DFT results

Q: What does the study of doping limits (r2SCAN, against HSE06's band edges) give for BaSiN₂ (Cmce, #64)?
A: The n-type Fermi-level pinning position below the conduction band edge is 0.64 eV and the E_pin(p-type) − E_VBM is 0.11 eV.

Q: What does the study of doping limits (r2SCAN, against HSE06's band edges) give for HgSO₄ (Pmn2₁, #31)?
A: The n-type Fermi-level pinning position below the conduction band edge is 0.39 eV and the E_pin(p-type) − E_VBM is 0.84 eV.

Task: estimate the the study of doping limits (r2SCAN, against HSE06's band edges) result for Ga₃SiCN₃ (Pm, #6).
Answer: n-type Fermi-level pinning position below the conduction band edge 0.93 eV, E_pin(p-type) − E_VBM 2.14 eV and larger of the n-type and p-type doping limits 2.14 eV

Task: estimate the the study of doping limits (r2SCAN, against HSE06's band edges) result for Zn₂Ga₂O₅ (R3m, #160).
Answer: n-type Fermi-level pinning position below the conduction band edge -0.03 eV and E_pin(p-type) − E_VBM 1.98 eV

Task: estimate the the study of doping limits (r2SCAN+rVV10, against HSE06's band edges) result for CdZn₂Te₃ (Cc, #9).
Answer: n-type Fermi-level pinning position below the conduction band edge 0.235 eV and E_pin(p-type) − E_VBM -0.49 eV

Task: estimate the the study of doping limits (r2SCAN, against HSE06's band edges) result for BaRh2Si9 (C2/c).
Answer: n-type Fermi-level pinning position below the conduction band edge -0.70 eV and E_pin(p-type) − E_VBM -0.41 eV

Task: estimate the the study of doping limits (r2SCAN+rVV10, against HSE06's band edges) result for Mg3ZnS4 (P-43m).
Answer: n-type Fermi-level pinning position below the conduction band edge 0.04 eV, E_pin(p-type) − E_VBM 0.37 eV and larger of the n-type and p-type doping limits 0.37 eV

Task: estimate the the study of doping limits (r2SCAN, against HSE06's band edges) result for Mg₂GaSbN₄ (Pmn2₁, #31).
Answer: n-type Fermi-level pinning position below the conduction band edge 0.48 eV, E_pin(p-type) − E_VBM 1.31 eV and larger of the n-type and p-type doping limits 1.31 eV

Task: estimate the the study of doping limits (r2SCAN+rVV10, against HSE06's band edges) result for AgGaTe₂ (I-42d, #122).
Answer: n-type Fermi-level pinning position below the conduction band edge 0.53 eV and E_pin(p-type) − E_VBM -0.29 eV

Task: estimate the the study of doping limits (r2SCAN, against HSE06's band edges) result for RhAs2 (P21/c).
Answer: n-type Fermi-level pinning position below the conduction band edge -0.89 eV, E_pin(p-type) − E_VBM -0.95 eV and minimum of the electron and hole doping limits -0.95 eV

Q: What does the study of doping limits (r2SCAN+rVV10, against HSE06's band edges) give for Na₂Ga₂S₃ (C2/m, #12)?
A: The n-type Fermi-level pinning position below the conduction band edge is 0.68 eV and the E_pin(p-type) − E_VBM is -0.20 eV.

Task: estimate the the study of doping limits (r2SCAN+rVV10, against HSE06's band edges) result for Mg₃Al₂Se₆ (R3, #146).
Answer: n-type Fermi-level pinning position below the conduction band edge 0.85 eV and E_pin(p-type) − E_VBM 0.92 eV

Q: What does the study of doping limits (r2SCAN, against HSE06's band edges) give for RaZrO₃ (Pm-3m, #221)?
A: The n-type Fermi-level pinning position below the conduction band edge is -0.71 eV and the E_pin(p-type) − E_VBM is 0.92 eV.

Q: What does the study of doping limits (r2SCAN, against HSE06's band edges) give for BaHgSe₂ (Pmc2₁, #26)?
A: The n-type Fermi-level pinning position below the conduction band edge is -0.01 eV and the E_pin(p-type) − E_VBM is 0.15 eV.

Q: What does the study of doping limits (r2SCAN, against HSE06's band edges) give for Ca₅Ga₆O₁₄ (Cmc2₁, #36)?
A: The n-type Fermi-level pinning position below the conduction band edge is 0.30 eV and the E_pin(p-type) − E_VBM is 1.25 eV.

Task: estimate the the study of doping limits (r2SCAN, against HSE06's band edges) result for NdCuS₂ (P2₁/c, #14).
Answer: n-type Fermi-level pinning position below the conduction band edge 0.93 eV and E_pin(p-type) − E_VBM -0.07 eV